crystal, system, theory, shortest bond from adsorbate N to surface Hf [Å], "shortest hydrogen bond (N-H···O, from the adsorbate's H to the acceptor) [Å]", largest change in C-N bond length on adsorption [Å], largest change in N-H bond length on adsorption [Å]
aniline adsorbed on bare monoclinic HfO2(-111), "non-dissociative adsorption, θ = 0.76 nm⁻²", r²SCAN+rVV10, 2.44, 2.16, 0.046, 0.019